thiospinel Co2FeS4 / DFT (r2SCAN) / mean phonon frequency ⟨ω⟩ for Co atoms: 246 cm-1 / mean phonon frequency ⟨ω⟩ for Fe atoms: 191 cm-1 / mean phonon frequency ⟨ω⟩ for S atoms: 291 cm-1
Ba2CrO6Ta (P63/mmc) / r2SCAN+U / mean phonon frequency ⟨ω⟩ for Ba atoms: 111 cm-1 / mean phonon frequency ⟨ω⟩ for Cr atoms: 314 cm-1 / mean phonon frequency ⟨ω⟩ for Ta atoms: 185 cm-1 / mean phonon frequency ⟨ω⟩ for O atoms: 416 cm-1
O5SSn2 (P-421c) / DFT (r2SCAN) / mean phonon frequency ⟨ω⟩ for Sn atoms: 114 cm-1 / mean phonon frequency ⟨ω⟩ for S atoms: 665 cm-1 / mean phonon frequency ⟨ω⟩ for O atoms: 461 cm-1
CsS2Yb (R-3m) / r2SCAN+rVV10 / mean phonon frequency ⟨ω⟩ for Cs atoms: 65 cm-1 / mean phonon frequency ⟨ω⟩ for Yb atoms: 101 cm-1 / mean phonon frequency ⟨ω⟩ for S atoms: 212 cm-1